DFT results

unsaturated Ge bond with Ge_2Si back-bonds near the SiO$_{2}$/Si$_{0.25}$Ge$_{0.75}$(001) interface, Si$_{0.25}$Ge$_{0.75}$ being strain-free, 0.5 Å into the Si0.25Ge0.75 from interface 2, total charge 0, reaction: Ge• + NH3 → Ge-NH2 + H; HISS (remark: one path at one site in one model; the bonds that change differ from those named; the released atom ends up bonded, not free; an end point may not be fully relaxed; the reactants have a lower arrangement; not checked against measurements); E$_{IS}$ − E(DB⁰) − E(NH$_{3}$, gas) 0.07 eV